Simulation summary

## low-cristobalite SiO2(101) (single-silanol coverage: 4.9 nm⁻²), band of the bend of OH bonded to Hf and Si (mixed with the Si-O stretch of OH bonded to Si; bend of OH bonded to Si; 2 modes per cell) at the reacting site before the step Hf-O-H* + Hf(NMe2)4 → Hf-O-Hf(NMe2)3* + HNMe2 (earlier: HfCl4 binds at O-H and loses Cl as HCl, then H2O replaces the grafted group's Cl with OH, releasing HCl (three times)), cell area 1.6 nm²
r2SCAN+rVV10 results
relative weight of the specified vibration in the band: 36 %

## hydroxylated α-Al2O3(0001) with a bridging OH density of 15.3 nm⁻², band of the rock of CH2 bonded to C and Si (mixed with the rock of CH3 bonded to C; rock of CH2 bonded to two C; the higher in wavenumber of 2 such; one mode per cell) at the reacting site after the step O-H* + Si(nPr)Cl3 → O-Si(nPr)Cl2* + HCl, cell area 1.4 nm²
r2SCAN+rVV10 results
remark: the product may have lower forms
relative weight of the specified vibration in the band: 27 %

## adsorbate-free W(110), band of the bend of CH bonded to two C and two W (mixed with the bend of CH bonded to two C and W; C-C stretch of CH bonded to two C and W; the 3rd highest in wavenumber of 5 such; 2 modes per cell) at the reacting site after the step RuCp2 → Ru(C5H5)* + C5H5*, cell area 1.1 nm²
r2SCAN+rVV10 results
remark: the product may have lower forms
relative weight of the specified vibration in the band: 44 %

## bare Mo(110), band of the rock of CH3 bonded to C (mixed with the twist of CH2 bonded to C and Zn; the 5th highest in wavenumber of 5 such; one mode per cell) at the reacting site after the step ZnEt2 → ZnEt* + Et*, 1.1 nm² cell
r2SCAN+rVV10 results
remark: the product may have lower forms
relative weight of the specified vibration in the band: 53 %